* AlTa<sub>3</sub>P<sub>6</sub>O<sub>24</sub> [No. 146]: DFT (r2SCAN) effective e<sub>33</sub> along the optimum direction 0.10 C/m², largest longitudinal piezoelectric charge coefficient 1.8 pC/N, largest shear piezoelectric modulus d 2.1 pC/N, magnitude of the piezoelectric charge constant under hydrostatic pressure 1.2 pC/N, max. longitudinal piezo voltage constant g 23.5 mV m/N, highest electromechanical coupling constant K² (thickness mode) 0.2 %
* cesium trichlorovanadate(II) [No. 194]: r²SCAN+U+rVV10 one-dimensional rms displacement of Cs atoms at 298 K 0.154 angstrom, one-dimensional rms displacement of V atoms at 298 K 0.114 angstrom, one-dimensional rms displacement of Cl atoms at 298 K 0.132 angstrom
* SrMn<sub>2</sub>P<sub>4</sub>O<sub>14</sub> [No. 2]: r²SCAN+U vibrational Helmholtz free energy at 50 K 93 meV/atom, vibrational Helmholtz free energy at 100 K 92 meV/atom, vibrational Helmholtz free energy at 200 K 84 meV/atom, vibrational Helmholtz free energy at 298 K 70 meV/atom, vibrational Helmholtz free energy at 600 K -3 meV/atom, vibrational Helmholtz free energy at 1000 K -151 meV/atom
* GaInZn<sub>3</sub>O<sub>6</sub> [No. 160]: r²SCAN + spin-orbit coupling intrinsic electrical conductivity in the a direction divided by the relaxation time at 900 K 0.00058 ×10¹⁸ per Ω m s, intrinsic c-axis conductivity per unit relaxation time (σ<sub>c</sub>/τ) at T = 900 K 0.00053 ×10¹⁸ per Ω m s
* Mn<sub>3</sub>MgSe<sub>4</sub> [No. 31], at a temperature of 300 K: r²SCAN+rVV10 lattice heat conductivity 7.6 W m-1 K-1, lattice thermal conductivity without isotope scattering 7.8 W m-1 K-1, lattice contribution to the thermal conductivity with 100 nm grains 3.8 W m-1 K-1, lattice thermal diffusivity 4.9 mm²/s, constant-volume heat capacity 1.55 MJ/(m³ K), specific-heat-weighted anharmonic phonon linewidth in percent of frequency 1.5
* HgBeTe2 [I-42d]: HSE06 + spin-orbit coupling carrier concentration n = p in the undoped material at 900 K 2.7e+15 cm^-3
* PdCuTeO<sub>6</sub> [No. 15], at a temperature of 600 K: DFT (r2SCAN) lattice heat conductivity 5.0 W m-1 K-1, lattice thermal conductivity without isotope scattering 5.1 W m-1 K-1, lattice contribution to the thermal conductivity with 100 nm grains 4.0 W m-1 K-1, lattice thermal diffusivity 1.5 mm²/s, constant-volume heat capacity 3.40 MJ/(m³ K), specific-heat-weighted anharmonic phonon linewidth in percent of frequency 2.2
* Ca<sub>4</sub>P<sub>6</sub>N<sub>12</sub>S [No. 217]: DFT (r2SCAN) (remark: without LO-TO splitting) highest phonon wavenumber at q = 0 (without LO–TO splitting) 1243 cm^-1
* VMnCuO<sub>4</sub> [No. 63]: r²SCAN+U average phonon frequency of the Cu atoms 105 cm^-1, average phonon frequency of the Mn atoms 179 cm^-1, average phonon frequency of the V atoms 388 cm^-1, average phonon frequency of the O atoms 414 cm^-1
* CuZn2AlSe4 [I-42m]: DFT (r2SCAN) largest electro-optic tensor element r<sub>ij</sub> 1.93 pm/V, (n³r)_max 33.7 pm/V, maximum n³r/ε with ε along the applied field 3.63 pm/V
* Mg<sub>2</sub>BaSe<sub>3</sub> [No. 71], at a temperature of 600 K: r²SCAN+rVV10 median heat-carrier MFP 3.7 nm, κ-weighted median phonon speed 2.1 km s⁻¹, median phonon lifetime (heat-carrying modes) 2.1 ps
* Sn<sub>3</sub>Ca<sub>2</sub>O<sub>8</sub> [No. 12]: DFT (r2SCAN) Ca a-axis RMS displacement at 298 K 0.075 angstrom, Ca rms displacement from equilibrium along b, ⟨u_b²⟩^(1/2), at 298 K 0.078 angstrom, rms thermal displacement of Ca atoms parallel to c at 298 K 0.083 angstrom, Sn a-axis RMS displacement at 298 K 0.071 angstrom, Sn rms displacement from equilibrium along b, ⟨u_b²⟩^(1/2), at 298 K 0.061 angstrom, rms thermal displacement of Sn atoms parallel to c at 298 K 0.061 angstrom
* GaLi<sub>3</sub>SiO<sub>5</sub> [No. 33]: DFT (r2SCAN) Li a-axis RMS displacement at 298 K 0.102 angstrom, Li rms displacement from equilibrium along b, ⟨u_b²⟩^(1/2), at 298 K 0.101 angstrom, rms thermal displacement of Li atoms parallel to c at 298 K 0.107 angstrom, Ga a-axis RMS displacement at 298 K 0.068 angstrom, Ga rms displacement from equilibrium along b, ⟨u_b²⟩^(1/2), at 298 K 0.073 angstrom, rms thermal displacement of Ga atoms parallel to c at 298 K 0.070 angstrom
* Ba<sub>2</sub>CoAs<sub>2</sub>O<sub>8</sub> [No. 2]: r²SCAN+U specific heat c<sub>v</sub> at 298 K 0.409 J/g·K
* ZnCu<sub>2</sub>SiTeS<sub>3</sub> [No. 8]: DFT (r2SCAN) refractive index for light polarized along the b axis 2.713, refractive index n for polarisation along θ = 73° from z, φ = 180° from x 2.769, refractive index n for polarisation along θ = 17° from z, φ = 0° from x 2.846
* Ba<sub>2</sub>Ta<sub>6</sub>O<sub>21</sub>Te<sub>2</sub> [No. 12]: DFT (r2SCAN) ν of the strongest IR band 608 cm^-1, intensity of the strongest IR band 7904 km/mol, total IR intensity 49933 km/mol, wavenumber of the highest-lying longitudinal polar phonon 989 cm^-1